Computed values

Experiment gives unstrained TiO2 (rutile, P42/mnm) a highest zone-centre phonon of 826 cm⁻¹ (single crystal, B2g mode). PBE gives titania (space group P3221, #154) (at the lattice parameters of GeO2) (remark: without LO-TO splitting) a top optical phonon of 885 cm-1.
mBJ gives Ca1 O6 Pb1 Ti2 (space group Pmm2, #25) a theoretical band gap of 3.09 eV.
PBEsol predicts that rhombohedral K2Sn2O3 has a mean electron mass of 0.30 m_e.
PBE+U predicts that Na5VO4 (space group Pmmn) has a net moment of 0.20 μB/atom.